{"formula": "BiLiTe2", "sg": "No. 166", "xc": "DFT (PBEsol)", "electron effective mass m* [m₀]": 0.15}
{"formula": "BaSrAg2PAs", "sg": "Imm2", "xc": "PET-OMat-S (machine-learned potential)", "bulk elastic modulus [GPa]": 49}
{"formula": "CuGa4InY", "sg": "No. 123", "xc": "MS1", "remark": "doubtful: it includes the strain energy of another functional's geometry", "formation energy per atom [eV per atom]": -0.4}
{"formula": "BiO4Y", "sg": "No. 141", "xc": "SOGGA", "remark": "doubtful", "mean clamped-ion dielectric constant": 5.585, "zero-frequency electronic refractive index (directional average)": 2.363}
{"formula": "InAsS", "sg": "P21/m", "case": "+2.4% uniaxial strain along [100]", "xc": "DFT (PBEsol)", "remark": "doubtful: differences from other cells or methods may come from unequal k-meshes, smearings or other settings; without LO-TO splitting", "highest Γ-point phonon frequency [cm^-1]": 287}
{"formula": "Hg3Se5Zn2", "sg": "No. 160", "xc": "DFT (PBEsol)", "remark": "without LO-TO splitting", "highest Γ-point phonon frequency [cm^-1]": 220}
{"formula": "ZrTaMoSi6", "sg": "P2", "xc": "PET-OMAD-S (machine-learned potential)", "formation energy per atom [eV per atom]": -0.6}
{"formula": "Al2CO", "sg": "R-3m", "case": "+1% biaxial strain in the (11-20) plane", "xc": "hybrid DFT (HSE06)", "lowest zone-center optical phonon frequency (negative if imaginary) [cm^-1]": 150.2}
{"formula": "SrS2", "sg": "Immm", "xc": "hybrid DFT (HSE06)", "mass density [g/cm³]": 3.143, "⟨dNN⟩ [Å]": 2.416, "lattice parameter along the a axis [Å]": 5.234, "lattice parameter b [Å]": 5.330, "cell length c [Å]": 5.746, "Sr-site bond length averaged over the 8 nearest neighbours [Å]": 3.076}
{"formula": "SSe2Zn3", "sg": "No. 71", "xc": "hybrid DFT (HSE06)", "remark": "doubtful: it includes the strain energy of another functional's geometry", "formation energy per atom [eV per atom]": -0.6}
{"formula": "NiRu", "sg": "No. 129", "xc": "DFT (PBEsol)", "mean atomic volume [Å³/atom]": 12}
{"formula": "O8PbSn5", "sg": "No. 2", "xc": "rVV10", "mean atomic volume [Å³/atom]": 18}